Relaxed structures from a DFT study of these cases:
- the reaction Si(CH3COO)* + CH3COOH(g) → Si(CH3COO)2* + H* (on O) at a top Si atom (originally bonded to 4 O) on amorphous SiO2 with 1.4 free OH per nm²
- a top Si atom (originally bonded to 4 O) carrying 1 CH3COO (the surface has 1 H on its O atoms) on amorphous SiO2 with 1.4 free OH per nm²
- a top Si atom (originally bonded to 4 O) carrying 2 CH3COO (the surface has 2 H on its O atoms) on amorphous SiO2 with 1.4 free OH per nm²

They can include metastable forms and reference structures, such as a clean host or a free molecule. Learned potentials proposed many of the starting structures, and made any amorphous part.

A slab (C4H16O62Si29), relaxed in r2SCAN+rVV10 with the first 34 atoms held:
111
Lattice="12.0481 0 0 -0.1842 12.0409 0 0 0 30" pbc="T T F"
H 6.495 8.504 6
H 1.397 2.37 6.221
H 5.891 4.253 6.189
H 11.44 11.547 6.235
O 0.269 11.591 6.618
O 0.771 2.226 6.933
O 8.161 3.645 7.092
H 10.633 4.226 7.212
Si 6.606 3.958 7.436
Si 6.571 8.685 7.449
Si 0.771 0.764 7.654
O 7.192 10.182 7.744
H 2.94 4.14 7.884
Si 9.444 3.98 8.027
O 5.941 2.668 8.148
O 7.549 7.546 8.092
O 5.076 8.57 8.086
O 2.237 0.405 8.21
O 6.488 5.182 8.481
O 9.145 0.083 8.704
O 11.695 0.874 8.784
O 9.067 5.368 8.81
O 3.884 10.753 8.875
O 9.703 2.679 8.951
Si 7.654 6.183 8.968
Si 7.948 10.878 9.001
Si 3.326 0.06 9.346
Si 10.2 1.178 9.301
Si 4.285 9.267 9.312
O 8.806 9.659 9.647
O 2.968 8.441 9.835
O 6.863 11.426 10.101
O 5.329 9.28 10.562
O 2.308 11.819 10.685
Si 3.039 4.29 9.377
O 4.471 1.137 9.633
Si 5.364 2.46 9.625
O 3.103 5.881 9.568
O 4.413 3.692 10.027
O 1.814 3.651 10.24
O 7.296 6.39 10.531
O 6.681 2.351 10.557
Si 2.871 7.049 10.632
O 10.367 1.057 10.881
O 1.435 6.883 11.327
Si 9.115 9.44 11.262
O 9.088 3.192 11.605
O 11.741 3.197 11.712
O 4.113 7.109 11.697
O 8.96 7.895 11.717
O 10.555 10.009 11.699
Si 7.053 11.528 11.702
Si 7.678 2.449 11.793
Si 1.304 3.35 11.763
Si 10.439 2.297 11.933
Si 5.027 8.447 11.944
Si 7.647 6.977 11.995
O 7.971 10.273 12.073
Si 1.966 0.282 12.153
O 8.128 0.85 12.184
O 1.958 1.928 12.241
O 6.428 7.921 12.53
O 0.282 11.793 12.468
O 5.734 11.794 12.592
O 1.595 4.664 12.717
Si 0.975 6.208 12.734
O 11.404 6.157 12.783
O 4.216 9.407 12.919
O 6.881 3.005 13.043
Si 11.242 10.702 13.015
O 7.776 5.811 13.121
O 2.804 11.692 13.245
O 10.314 1.637 13.368
H 11.007 5.541 13.422
H 4.983 6.094 13.539
O 0.037 9.548 13.782
Si 9.122 0.571 13.947
O 1.517 7.239 13.875
H 10.09 7.477 13.87
O 10.027 11.342 13.923
Si 3.549 10.439 13.965
Si 5.975 11.987 14.247
O 5.357 5.674 14.318
O 7.566 11.626 14.393
Si 6.949 5.537 14.534
O 9.577 8.035 14.471
Si 7.125 2.605 14.613
Si 1.121 8.658 14.617
O 5.96 1.465 14.842
O 2.471 9.572 14.798
O 8.524 1.841 14.887
O 4.793 11.047 14.854
O 10.324 5.187 15.08
O 7.128 4.077 15.277
O 7.537 6.62 15.591
Si 8.888 7.461 15.8
O 0.517 8.233 16.043
C 10.614 5.579 16.198
H 11.823 8.753 16.404
H 0.052 4.12 16.609
O 8.434 8.764 16.705
O 9.949 6.596 16.761
H 7.941 11.388 16.868
C 11.711 5.038 17.04
O 10.455 9.713 16.989
H 0.447 5.799 17.078
C 9.251 9.76 17.1
C 8.5 10.911 17.676
H 11.363 4.877 18.059
H 9.187 11.622 18.123
H 7.771 10.558 18.405

A slab (C4H16O62Si29), relaxed in r2SCAN+rVV10 with the first 34 atoms held:
111
Lattice="12.0481 0 0 -0.1842 12.0409 0 0 0 30" pbc="T T F"
H 6.495 8.504 6
H 1.397 2.37 6.221
H 5.891 4.253 6.189
H 11.44 11.547 6.235
O 0.269 11.591 6.618
O 0.771 2.226 6.933
O 8.161 3.645 7.092
H 10.633 4.226 7.212
Si 6.606 3.958 7.436
Si 6.571 8.685 7.449
Si 0.771 0.764 7.654
O 7.192 10.182 7.744
H 2.94 4.14 7.884
Si 9.444 3.98 8.027
O 5.941 2.668 8.148
O 7.549 7.546 8.092
O 5.076 8.57 8.086
O 2.237 0.405 8.21
O 6.488 5.182 8.481
O 9.145 0.083 8.704
O 11.695 0.874 8.784
O 9.067 5.368 8.81
O 3.884 10.753 8.875
O 9.703 2.679 8.951
Si 7.654 6.183 8.968
Si 7.948 10.878 9.001
Si 3.326 0.06 9.346
Si 10.2 1.178 9.301
Si 4.285 9.267 9.312
O 8.806 9.659 9.647
O 2.968 8.441 9.835
O 6.863 11.426 10.101
O 5.329 9.28 10.562
O 2.308 11.819 10.685
Si 3.039 4.284 9.38
O 4.47 1.137 9.635
Si 5.367 2.457 9.625
O 3.089 5.875 9.572
O 4.419 3.691 10.028
O 1.819 3.634 10.24
O 6.693 2.329 10.547
O 7.306 6.392 10.535
Si 2.885 7.048 10.637
O 10.346 1.045 10.883
Si 9.122 9.431 11.25
O 1.473 6.914 11.369
O 9.086 3.173 11.632
O 11.753 3.15 11.712
O 4.149 7.091 11.678
O 8.979 7.893 11.705
O 10.56 10.032 11.653
Si 7.048 11.51 11.702
Si 7.67 2.44 11.797
Si 1.309 3.345 11.767
Si 10.44 2.276 11.946
Si 5.042 8.438 11.941
Si 7.667 6.984 12.001
O 7.981 10.267 12.073
Si 1.971 0.288 12.151
O 8.114 0.835 12.213
O 1.982 1.929 12.252
O 6.448 7.938 12.527
O 0.274 11.818 12.46
O 11.372 6.098 12.579
O 5.731 11.761 12.599
O 1.591 4.665 12.708
Si 0.917 6.195 12.718
O 4.206 9.379 12.916
O 6.837 2.996 13.023
Si 11.23 10.723 12.97
O 7.761 5.818 13.13
O 2.788 11.667 13.244
O 10.316 1.598 13.377
H 10.835 5.907 13.364
H 4.937 5.988 13.388
O -0.016 9.564 13.764
Si 9.086 0.564 13.932
O 1.356 7.198 13.941
O 9.978 11.299 13.89
Si 3.526 10.406 13.957
O 5.289 5.606 14.197
Si 5.955 11.963 14.255
O 7.548 11.603 14.426
Si 6.873 5.535 14.498
O 8.989 8.429 14.521
H 9.173 9.38 14.542
Si 7.081 2.606 14.595
Si 1.044 8.665 14.611
O 5.932 1.448 14.831
O 8.488 1.849 14.848
O 2.43 9.532 14.765
O 4.768 11.02 14.855
O 10.171 5.597 15.002
O 7.079 4.081 15.256
O 7.329 6.651 15.591
Si 8.507 7.701 15.87
C 10.415 5.945 16.141
O 0.411 8.377 16.071
H 11.72 8.93 16.358
H 11.873 4.462 16.552
O 9.722 6.935 16.723
O 9.855 9.978 16.887
C 11.466 5.357 17.013
O 7.931 8.825 16.952
H 0.202 6.107 17.14
C 8.702 9.893 17.251
H 7.066 11.21 17.519
H 11.057 5.136 17.998
C 7.972 10.918 18.051
H 8.608 11.781 18.224
H 7.658 10.481 19

A slab (C4H16O62Si29), relaxed in r2SCAN+rVV10 with the first 34 atoms held:
111
Lattice="12.0481 0 0 -0.1842 12.0409 0 0 0 30" pbc="T T F"
H 6.495 8.504 6
H 1.397 2.37 6.221
H 5.891 4.253 6.189
H 11.44 11.547 6.235
O 0.269 11.591 6.618
O 0.771 2.226 6.933
O 8.161 3.645 7.092
H 10.633 4.226 7.212
Si 6.606 3.958 7.436
Si 6.571 8.685 7.449
Si 0.771 0.764 7.654
O 7.192 10.182 7.744
H 2.94 4.14 7.884
Si 9.444 3.98 8.027
O 5.941 2.668 8.148
O 7.549 7.546 8.092
O 5.076 8.57 8.086
O 2.237 0.405 8.21
O 6.488 5.182 8.481
O 9.145 0.083 8.704
O 11.695 0.874 8.784
O 9.067 5.368 8.81
O 3.884 10.753 8.875
O 9.703 2.679 8.951
Si 7.654 6.183 8.968
Si 7.948 10.878 9.001
Si 3.326 0.06 9.346
Si 10.2 1.178 9.301
Si 4.285 9.267 9.312
O 8.806 9.659 9.647
O 2.968 8.441 9.835
O 6.863 11.426 10.101
O 5.329 9.28 10.562
O 2.308 11.819 10.685
Si 3.044 4.294 9.375
O 4.468 1.138 9.633
Si 5.362 2.458 9.621
O 3.109 5.884 9.568
O 4.416 3.693 10.029
O 1.815 3.652 10.226
O 6.691 2.336 10.533
O 7.325 6.398 10.541
Si 2.875 7.049 10.637
O 10.353 1.06 10.884
O 1.445 6.885 11.338
Si 9.122 9.444 11.262
O 9.076 3.203 11.603
O 11.742 3.189 11.683
Si 1.3 3.36 11.749
O 4.122 7.106 11.697
O 10.569 10.011 11.684
Si 7.053 11.531 11.701
Si 7.666 2.459 11.78
O 8.968 7.91 11.771
Si 10.431 2.313 11.924
Si 5.023 8.452 11.946
Si 7.642 6.991 12.013
Si 1.976 0.3 12.148
O 7.988 10.289 12.072
O 8.119 0.863 12.189
O 1.961 1.943 12.234
O 6.438 7.962 12.517
O 0.295 11.801 12.469
O 5.73 11.783 12.585
O 1.592 4.672 12.699
Si 0.935 6.204 12.733
O 11.39 5.995 12.785
O 4.191 9.409 12.906
O 6.827 3.023 12.999
Si 11.233 10.733 12.999
O 7.72 5.832 13.158
H 10.851 6.667 13.235
O 2.822 11.726 13.237
O 10.308 1.664 13.368
H 4.913 6.041 13.695
O -0.039 9.576 13.836
Si 9.088 0.596 13.926
O 1.41 7.27 13.877
Si 3.543 10.455 13.949
O 9.998 11.369 13.871
Si 5.964 11.986 14.244
O 7.555 11.652 14.391
O 5.39 6.051 14.529
Si 7.058 2.623 14.572
Si 6.935 5.602 14.604
O 9.97 7.564 14.618
Si 1.091 8.696 14.636
O 5.915 1.47 14.806
O 8.48 1.896 14.829
H 10.032 8.521 14.776
O 2.433 9.618 14.766
O 4.787 11.04 14.848
H 11.136 3.096 14.995
O 6.992 4.085 15.242
O 7.723 6.528 15.687
O 9.942 5.245 15.904
Si 9.302 6.767 15.862
C 11.463 3.444 15.977
H 0.462 3.214 16.142
C 11.236 4.908 16.088
O 0.561 8.387 16.123
O 0.047 5.727 16.326
H 0.371 7.446 16.297
O 9.581 9.602 16.48
H 10.832 2.925 16.701
O 9.627 7.509 17.297
C 9.824 8.856 17.394
H 11.423 8.913 18.746
C 10.383 9.245 18.718
H 10.344 10.323 18.834
H 9.85 8.742 19.523

A slab (C4H16O62Si29), relaxed in r2SCAN+rVV10 with the first 34 atoms held:
111
Lattice="12.0481 0 0 -0.1842 12.0409 0 0 0 30" pbc="T T F"
H 6.495 8.504 6
H 1.397 2.37 6.221
H 5.891 4.253 6.189
H 11.44 11.547 6.235
O 0.269 11.591 6.618
O 0.771 2.226 6.933
O 8.161 3.645 7.092
H 10.633 4.226 7.212
Si 6.606 3.958 7.436
Si 6.571 8.685 7.449
Si 0.771 0.764 7.654
O 7.192 10.182 7.744
H 2.94 4.14 7.884
Si 9.444 3.98 8.027
O 5.941 2.668 8.148
O 7.549 7.546 8.092
O 5.076 8.57 8.086
O 2.237 0.405 8.21
O 6.488 5.182 8.481
O 9.145 0.083 8.704
O 11.695 0.874 8.784
O 9.067 5.368 8.81
O 3.884 10.753 8.875
O 9.703 2.679 8.951
Si 7.654 6.183 8.968
Si 7.948 10.878 9.001
Si 3.326 0.06 9.346
Si 10.2 1.178 9.301
Si 4.285 9.267 9.312
O 8.806 9.659 9.647
O 2.968 8.441 9.835
O 6.863 11.426 10.101
O 5.329 9.28 10.562
O 2.308 11.819 10.685
Si 3.041 4.291 9.378
O 4.469 1.137 9.629
Si 5.363 2.458 9.624
O 3.115 5.884 9.559
O 4.413 3.69 10.027
O 1.814 3.67 10.25
O 7.306 6.387 10.535
O 6.678 2.344 10.554
Si 2.894 7.047 10.63
O 10.351 1.051 10.881
O 1.462 6.892 11.33
Si 9.114 9.436 11.261
O 9.073 3.187 11.601
O 11.721 3.189 11.668
O 4.137 7.102 11.69
O 8.98 7.875 11.704
O 10.557 9.996 11.693
Si 7.048 11.52 11.703
Si 7.667 2.441 11.796
Si 1.278 3.354 11.763
Si 10.425 2.294 11.932
H 10.906 6.536 11.914
Si 5.036 8.449 11.945
Si 7.648 6.971 12.005
O 7.966 10.259 12.07
Si 1.956 0.284 12.151
O 8.119 0.843 12.185
O 1.939 1.933 12.239
O 6.444 7.937 12.526
O 0.269 11.794 12.455
O 5.724 11.782 12.586
O 1.521 4.676 12.719
Si 0.934 6.227 12.722
O 11.353 6.237 12.711
O 4.21 9.401 12.911
O 6.863 2.995 13.041
Si 11.235 10.701 13.011
O 7.767 5.809 13.13
O 2.787 11.683 13.244
O 10.305 1.632 13.364
H 5 6.098 13.56
O 0.029 9.558 13.783
Si 9.11 0.567 13.942
O 1.431 7.214 13.909
O 10.011 11.335 13.908
H 10.208 7.178 14.029
Si 3.534 10.427 13.96
Si 5.962 11.977 14.244
O 5.371 5.723 14.362
O 7.553 11.616 14.383
O 9.685 7.855 14.493
Si 7.109 2.596 14.612
Si 6.961 5.54 14.562
Si 1.089 8.658 14.637
O 5.946 1.454 14.838
O 2.463 9.543 14.781
O 4.779 11.037 14.848
O 8.509 1.831 14.879
O 7.114 4.064 15.278
O 10.508 5.198 15.418
O 7.582 6.588 15.628
Si 8.931 7.439 15.848
O 0.504 8.291 16.083
H 11.788 8.802 16.41
C 10.683 5.672 16.517
O 8.417 8.825 16.592
H 7.866 11.416 16.843
O 10.427 9.777 16.936
O 9.92 6.702 16.961
C 9.219 9.811 17.027
H 0.168 4.352 17.157
C 11.719 5.254 17.5
H 0.392 6.069 17.59
C 8.455 10.941 17.63
H 9.136 11.66 18.073
H 7.753 10.561 18.372
H 11.269 5.102 18.481
